Q: What does DFT-r2SCAN give for tetragonal BiPr2O2 (space group I4/mmm, No. 139)?
A: The electronic density of states near the Fermi level (within about 0.2 eV) is 0.654 states/eV per atom, the near-EF spin polarization is 76.92 % and the highest spin moment of any atom is 1.835 μ_B.

Q: What does HISS give for a neutral interstitial H atom in hexagonal Al3Rh2Hf3 (space group P-62m, No. 189) (24-atom supercell)?
A: The electronic density of states near the Fermi level (within about 0.4 eV) is 0.303 states/eV per atom.

Q: What does DFT-PBEsol give for the (100) surface of HfTi4MoN6 (space group C2/m) (9.1 Å film)?
A: The electronic density of states near the Fermi level (within about 0.2 eV) is 0.357 states/eV per atom.

Q: What does DFT-PBEsol give for the (100) facet of tetragonal BiCa4Te2Br (space group I4/mmm, No. 139) (thickness t = 6.3 Å)?
A: The IP is 4.35 eV.